First-principles data

Formula & Symmetry & Case & Method & Remark & Result \\
\hline
W2MoS6 & - & bismuth dopant on a tungsten site (Bi_{W}) (site 1 of 2) in a sheet, 16.7% Bi & r2SCAN & doubtful: the moment doesn't fit the electron count, so bands are partly filled on this k-mesh & net magnetic moment of the simulation cell (spin only) 0.778 μ_B; highest spin moment of any atom 0.190 μ_B \\
In5GaPAs5 & P3m1 & neutral As vacancy (site 5 of 5), 36-atom cell & PBEsol & doubtful: the moment doesn't fit the electron count, so bands are partly filled on this k-mesh & net magnetic moment of the simulation cell (spin only) 0.625 μ_B; highest spin moment of any atom 0.055 μ_B \\
monoclinic CsH2PO4 & P2_1/m & neutral oxygen self-interstitial (O_{i}), 32-atom cell & mBJ & - & net magnetic moment of the simulation cell (spin only) 2 μ_B \\
monoclinic ZnAl6SnN8 & Pm & neutral nitrogen-site vacancy (V_{N}) (site 4 of 6), 32-atom cell & PBE+D3(BJ) & - & net magnetic moment of the simulation cell (spin only) 1 μ_B; highest spin moment of any atom 0.105 μ_B \\
O3-type NaCrS2 & - & iodine dopant on a sulfur site (I_{S}), 1 in 14 & PBEsol & - & net magnetic moment of the simulation cell (spin only) 22 μ_B; highest spin moment of any atom 2.809 μ_B \\
beta-Sn3N4 & - & neutral interstitial lithium atom (Li_{i}), 28-atom cell & vdW-DF-C09 & doubtful & net magnetic moment of the simulation cell (spin only) 0.001 μ_B; highest spin moment of any atom 0.000 μ_B \\
trigonal ordered In0.25Ga0.75Te0.5Se0.5 & P3m1 & lead dopant on a gallium site (Pb_{Ga}) (site 2 of 3), 1 in 12 & PBE+D3(BJ) & doubtful: the moment doesn't fit the electron count, so bands are partly filled on this k-mesh & net magnetic moment of the simulation cell (spin only) 0.556 μ_B; highest spin moment of any atom 0.070 μ_B \\
SiSe2 & C2/c & Fe substituting for Si, 1 in 12 & r2SCAN+rVV10 & - & net magnetic moment of the simulation cell (spin only) 4 μ_B; highest spin moment of any atom 3.263 μ_B \\
trigonal ordered Cd0.75Zn0.25Se0.5Te0.5 & P3m1 & copper dopant on a zinc site (Cu_{Zn}), 1 in 4 & r2SCAN & doubtful: the moment doesn't fit the electron count, so bands are partly filled on this k-mesh & net magnetic moment of the simulation cell (spin only) 0.548 μ_B; highest spin moment of any atom 0.224 μ_B \\
Sr4As2O & I4/mmm & Te substituting for As, 1 in 10 & PBEsol & doubtful & net magnetic moment of the simulation cell (spin only) 0.134 μ_B; highest spin moment of any atom 0.003 μ_B \\
monoclinic Mg3Mn2O5 & C2/m & neutral manganese-on-magnesium antisite defect (Mn_{Mg}) (site 2 of 2), 30-atom cell & PBEsol & not the ground state; doubtful: the moment doesn't fit the electron count, so bands are partly filled on this k-mesh & net magnetic moment of the simulation cell (spin only) 34.86 μ_B; highest spin moment of any atom 4.415 μ_B \\
trigonal SnSi5C6 & P3m1 & neutral carbon self-interstitial (C_{i}), 36-atom cell & RPBE+D3 & - & net magnetic moment of the simulation cell (spin only) 2 μ_B; highest spin moment of any atom 0.243 μ_B \\